Simulation summary

Task: estimate the DD-RSH-CAM result for an interstitial platinum atom in 2H-molybdenum(IV) selenide (remark: this charge state isn't settled).
Answer: distance between Pt and its nearest neighbor Se in the +1 charge state 2.32 Å

Q: What does DFT-HSE06 give for a platinum-for-magnesium substitution in cubic Zn3MgSe4 (P-43m) (alloy with an ordered atomic arrangement)?
A: The distance between Pt and its nearest neighbor Se in the -2 charge state is 2.41 Å and the Pt off-site displacement, q = -2 is 0.69 Å.